Cd2Mg2STe3 (space group Pm, monoclinic); PET-MAD-S 1.6 (machine-learned potential); average volume per atom 34.1 Å^3/atom
FeO6V3 (space group R3, rhombohedral); DFT-PBEsol (remark: doubtful: it relaxed to a cell whose proportions differ from the given one's by over 8%); average volume per atom 9.5 Å^3/atom
AlAs2Ga2P (space group Imm2, orthorhombic); DFT-PBEsol; average volume per atom 21.9 Å^3/atom
Cd2Hg2MgSe5 (space group I-4m2, tetragonal), -3.6% [110] uniaxial strain; hybrid DFT (HSE06); average volume per atom 28.4 Å^3/atom
AsBi2Ga3 (space group P3m1, trigonal); r²SCAN+D3(BJ); average volume per atom 28.4 Å^3/atom
Cu3PtSr2 (space group R-3m, rhombohedral); DFT (r2SCAN); average volume per atom 19.1 Å^3/atom
O8Si3Ti (space group P2/m, monoclinic); DFT (r2SCAN); average volume per atom 8.4 Å^3/atom
BiCaClS2 (space group C2/m, monoclinic); hybrid DFT (HSE06); average volume per atom 27.1 Å^3/atom
LaOPZn (space group R-3m, rhombohedral); hybrid DFT (HSE06); average volume per atom 18.5 Å^3/atom
AgCaO2 (space group C2/m, monoclinic); MACE-MPA-0 (machine-learned potential) (remark: doubtful); average volume per atom 13.8 Å^3/atom
Rb2VF4 (space group I4/mmm), +1% biaxial strain in the (001) plane; r²SCAN+D3(BJ); average volume per atom 17.1 Å^3/atom
BCu2GaTe4 (space group I-4, tetragonal), +1% [100] uniaxial strain; r²SCAN+D4; average volume per atom 24.2 Å^3/atom